Simulation summary

r²SCAN predicts that IrGaAl4 in I41/amd has a cell length a of 5.955 angstrom, a c-axis length of 11.81 angstrom, a volumetric mass density of 5.864 g/cm3, an average distance from each atom to its closest neighbor of 2.534 angstrom and a shortest interatomic distance of 2.515 angstrom.